Calculated properties

DFT-PBEsol run on (010)-oriented ThTlTe2Br surface (P21/m), 6.7 Å film finished: ionization potential = 5.25 eV
DFT (LDA) run on ZrICl (C2/m), 2D form, 1 layer finished: ionization potential = 4.17 eV
HSE12 run on (110)-oriented ordered Cd0.5Zn0.5Te surface (Pmc21), 3.8 Å film finished: ionization potential = 6.04 eV
HISS run on Zr2TiS6, neutral Zr vacancy defect in a sheet, 27-atom cell (remark: doubtful) finished: ionization potential = 7.47 eV